Simulation summary

Compound  Space group  Case  Method  Remark  Result
Cu2ZnSiS2Se2  Fmm2  -  rev-vdW-DF2  doubtful: it includes the strain energy of another functional's geometry  E_form -0.50 eV per atom
AgBiF4  I41/amd  under biaxial strain of +1.6% in the (001) plane  GGA-PBEsol  without LO-TO splitting  highest optical phonon frequency at Γ 407 cm-1
CuAlTe2  Pm  -  rVV10  -  lowest zone-center optical phonon frequency (negative if imaginary) 27.52 cm-1
K2ZnGeCl6  R3  -  r²SCAN  -  lattice parameter a 7.226 Å; volumetric mass density 2.238 g/cc; ⟨d_NN⟩ 2.451 Å